First-principles data

Calculations on LaAlWO₆(112̄0) (P312) (7.6-Å-thick slab) with hybrid DFT (HSE06) yield a valence band maximum below the vacuum level of 7.68 eV.

Calculations on a sheet of WMoO6 (Pm) (1 layer) with hybrid DFT (HSE06) (remark: doubtful) yield a valence band maximum below the vacuum level of 9.25 eV.

Calculations on AgTlO₂(112̄0) (R3̄m) (5.1-Å-thick slab) with hybrid DFT (HSE06) (remark: doubtful: this k-mesh is coarse for a metal) yield a valence band maximum below the vacuum level of 5.96 eV.

With DFT (r2SCAN), we obtain for the (110) surface of Ga2SnTe (I-42d) (10.9 Å film) a valence band maximum below the vacuum level of 4.62 eV.

Calculations on a film, in (112̄0) orientation, of KZnP (thickness ~8 Å, Cs replacing the outermost K atoms) with DFT (r2SCAN) yield a valence band maximum below the vacuum level of 3.11 eV.

Calculations on a film, in (110) orientation, of NaBa₂RuO₆ (ca. 12 Å thick) with hybrid DFT (HSE06) yield a valence band maximum below the vacuum level of 5.81 eV.

With hybrid DFT (HSE06), we obtain for La₂OSe₂(100) (Cmc2₁) (6.2-Å-thick slab) a valence band maximum below the vacuum level of 4.76 eV.

With MS-PBEl, we obtain for Ca₂MgO₃(010) (Immm) (11.6-Å-thick slab) a valence band maximum below the vacuum level of 4.15 eV.

Calculations on HgGeSe(110) (Pmn2₁) (6.6-Å-thick slab) with DFT (r2SCAN) yield a valence band maximum below the vacuum level of 4.65 eV.

With HSE06+D3, we obtain for a nanosheet of NaCN₄H₃O (Pmma) (1L nanosheet) a valence band maximum below the vacuum level of 7.26 eV.

With r2SCAN+rVV10, we obtain for In₂Ga₃Sb₅(100) (I4̄m2) (6.7-Å-thick slab) a valence band maximum below the vacuum level of 4.74 eV.

Calculations on InGaNAs(010) (Cm) (5.5-Å-thick slab) with rev-vdW-DF2 yield a valence band maximum below the vacuum level of 4.98 eV.

Calculations on the (110) surface of marshite (cuprous iodide) (10.5-Å-thick slab) with DFT (r2SCAN) yield a valence band maximum below the vacuum level of 4.81 eV. In experiments on CuI (F-43m), the ionisation energy is 6 eV (photoemission threshold).

With HSE12s, we obtain for the (11-20) surface of CsSnSb (P63mc) (6.7 Å film) a valence band maximum below the vacuum level of 3.12 eV.

Calculations on KCaBrI₂(010) (P2₁/m) (9.2-Å-thick slab) with SCAN+rVV10 yield a valence band maximum below the vacuum level of 6.37 eV.

With BLYP+D3(BJ), we obtain for the (11-20) surface of RbLi2BiCl6 (R-3) (9.9 Å film) (remark: doubtful: the cell's symmetry or starting geometry may have kept it from a lower structure) a valence band maximum below the vacuum level of 6.60 eV.